Hf2Zr2O (space group P4/mmm) was studied in r2SCAN, where its EFG Vzz (Zr) equals 1.43 ×10²¹ V/m², its electric field gradient asymmetry η at the zirconium nucleus equals 0.69, its absolute value of the nuclear quadrupole coupling constant of zirconium equals 6.09 MHz, its highest ν_NQR(Zr) equals 1.69 MHz, its EFG Vzz (O) equals -0.20 ×10²¹ V/m² and its electric field gradient asymmetry η at the oxygen nucleus equals 0.00.
Within r2SCAN+U, Cu2FeIrO4 (space group P-3m1) is found to have an enthalpy of formation of -0.9 eV/atom.